We ran r²SCAN on Sc$_{6}$InSi$_{2}$ (space group Immm, #71) and found that its magnetisation μ$_{0M}$ is 0.13 T and its DOS spin polarization at E$_{F}$ is 50 %.
We ran r²SCAN+rVV10 on Cu2MnTe3 (space group P21/m) and found that its magnetisation μ$_{0M}$ is 0.29 T and its DOS spin polarization at E$_{F}$ is 52 %.
When MnSb$_{4}$O$_{6}$Cl$_{2}$ (space group P2$_{1}$2$_{1}$2$_{1}$, #19) is calculated with r²SCAN+U, the magnetisation μ$_{0M}$ is 0.12 T.
We ran r²SCAN on MnAu$_{4}$Bi (space group P4/mmm, #123) and found that its magnetisation μ$_{0M}$ is 0.44 T and its DOS spin polarization at E$_{F}$ is -7 %.
When Y2ScMgC (space group P4/mmm) is calculated with r²SCAN, the magnetisation μ$_{0M}$ is 0.037 T and the DOS spin polarization at E$_{F}$ is -47 %.
We ran r²SCAN on Sc$_{8}$FeSn$_{2}$ (space group Immm, #71) and found that its magnetisation μ$_{0M}$ is 0.22 T and its DOS spin polarization at E$_{F}$ is 36 %.
We ran r²SCAN on Na$_{2}$ZnF$_{5}$ (space group Immm, #71) and found that its magnetisation μ$_{0M}$ is 0.11 T and its DOS spin polarization at E$_{F}$ is -100 %.
When Cs$_{2}$LiVF$_{6}$ (space group C2/m, #12) is calculated with r²SCAN+U, the magnetisation μ$_{0M}$ is 0.14 T.
When Sr$_{3}$Fe$_{2}$HfO$_{9}$ (space group P$\bar{3}$m1, #164) is calculated with r²SCAN+U, the magnetisation μ$_{0M}$ is 0.51 T and the DOS spin polarization at E$_{F}$ is 100 %.
We ran r²SCAN+U on Fe$_{6}$O$_{5}$F$_{7}$ (space group C2, #5) and found that its magnetisation μ$_{0M}$ is 0.058 T.
When Y$_{6}$Cu$_{2}$Zn (space group Immm, #71) is calculated with r²SCAN, the magnetisation μ$_{0M}$ is 0.016 T and the DOS spin polarization at E$_{F}$ is 7 %.
When Tl$_{2}$MnBr$_{5}$ (space group P4/mmm, #123) is calculated with r²SCAN+U+rVV10, the magnetisation μ$_{0M}$ is 0.18 T and the DOS spin polarization at E$_{F}$ is 100 %.
When Ti$_{2}$CuGa (space group P4/mmm, #123) is calculated with r²SCAN, the magnetisation μ$_{0M}$ is 0.35 T and the DOS spin polarization at E$_{F}$ is 13 %.
We ran r²SCAN+U on Co$_{3}$TeO$_{8}$ (space group P1, #1) and found that its magnetisation μ$_{0M}$ is 0.10 T.
We ran r²SCAN on Mn$_{4}$CuZnC$_{2}$ (space group P$\bar{6}$m2, #187) and found that its magnetisation μ$_{0M}$ is 1.35 T and its DOS spin polarization at E$_{F}$ is -43 %.
We ran r²SCAN+U on LiMn(HPO$_{4}$)$_{2}$ (space group P2$_{1}$2$_{1}$2, #18) and found that its magnetisation μ$_{0M}$ is 0.33 T.